Computed values

## HgGa4As4S in R3m, No. 160
r2SCAN results
total magnetic moment per atom: 0.0 Bohr magnetons per atom

## ScInS3 in C2/m
r2SCAN results
atomic volume: 23 Å³/atom

## Ni5Pt in Cmmm, No. 65
r2SCAN results
theoretical bandgap energy: 0.0 eV

## HfCoIn in Cmcm, No. 63
r2SCAN results
shear elastic modulus: 51 GPa
Young's modulus (Y): 130 GPa